DFT results

non-SCC DFTB (tight binding) predicts that α-quartz SiO2 (P3221) (+1% biaxial strain in the (0001) plane) has a strain energy of 0.572 meV/atom and a mean biaxial stress (tension positive) of 0.731 GPa.